[HSE06] GST-124 (space group No. 160): computed direct band gap = 0.448 eV